Calculated properties

crystal	case	method	remark	formation energy (charge -2) [eV]
O interstitial defect in a low-density amorphous InGaZnO4 network (5.53 g cm⁻³)	mean over 3 sites with 1 In + 1 Ga + 1 Zn around the defect's anion, Fermi level at the conduction band minimum, against ½O2	HSE06 hybrid DFT	a learned potential made the glass; not checked against measurements, and a related check on crystals missed	-1.36